Calculated properties

DFT (LDA) gives CeCu2SiGe in I4mm (remark: doubtful) an average DOS within approximately ±0.2 eV of the Fermi level of 1.117 states/eV per atom and a spin polarization near E_F of 56.97 %.
DFT-r2SCAN predicts that ZrTiGe2 in Pmmn, no. 59 (at a pressure of 6 GPa) has an average DOS within approximately ±0.2 eV of the Fermi level of 0.335 states/eV per atom.
DFT (LDA) predicts that In4S3Te3 in C2/m, no. 12 (+2% equibiaxial strain in (100)) (remark: doubtful) has an average DOS within approximately ±0.2 eV of the Fermi level of 0.183 states/eV per atom.
PBE+U gives EuGa4Al8 in I4/mmm, no. 139 a volume of 18.8 Å^3/atom.